Ca2AuO2Cl [R-3m], +1% biaxial strain in the (0001) plane | HSE | lattice strain perpendicular to the (0001) planes: -0.622 %
rhombohedral KReBr6 [R-3], -3% biaxial strain in the (0001) plane | DFT-LDA | mean density of states in a window of roughly ±0.2 eV centred on EF: 0.605 states/eV per atom | electron spin polarization in an energy window around EF: 95.47 % | maximum local spin moment: 1.425 μ_B
Fe3Co4Pd [Pm], +1.5% biaxial strain in the (001) plane | GGA-PBEsol | cell volume per atom: 11 Å3/atom
trigonal CaMgCo2Si2 [P-3m1], at 9 GPa | PBEsol+SOC | net magnetic moment μ: 0.1 μB per atom
rhombohedral MgSn3C4N8 [R-3m] | BEEF-vdW | hole eff. mass (directional harmonic avg.): 0.588 m_0 | Hill shear modulus: 23.91 GPa | aggregate Young's modulus Y (VRH): 63.66 GPa | stiffness matrix element C11: 83.59 GPa | stiffness matrix element C12: 35.00 GPa
monoclinic SrCaAg2O4 [C2/m] | GGA-PBEsol | cell volume per atom: 14 Å3/atom
NiRhPdGa [F-43m] | TM | net magnetic moment μ: 0.2 μB per atom
monoclinic In2ZnSiO4 [C2/m], +4.5% biaxial strain in the (001) plane | r²SCAN | longest In–X distance (X = first-shell neighbor): 2.467 Å | lattice strain perpendicular to the (001) planes: -2.445 %
triclinic Ti3Au3Zn3Al2Ga [P-1], P-1 order with 56% unlike pairs | HSE | calculated energy gap: 0.0 eV
orthorhombic Ru6Zn5P [Immm] | GGA-PBEsol | formation energy from the elements: -0.1 eV per atom
Sr2ZrRuO6 [Fm-3m] | r²SCAN | mean density of states in a window of roughly ±0.2 eV centred on EF: 0.250 states/eV per atom | electron spin polarization in an energy window around EF: -100 % | maximum local spin moment: 1.265 μ_B
cubic Cr4AgCdSe8 [F-43m] | optPBE-vdW | calculated energy gap: 0.0 eV